First-principles data

Compound & Symmetry & Method & E(VB) − E(VB−1) [eV] \\
\hline
triclinic C₁₁H₁₄N₂OS & P1̄, #2 & r2SCAN+rVV10 & 0.01 \\